Q: What does PET-OMat-S+D3(BJ) (machine-learned potential) give for W4S5Se3 (space group #1)?
A: The configurational energy relative to the ordered Cm structure containing 45% unlike pairs is -2.879 meV/atom.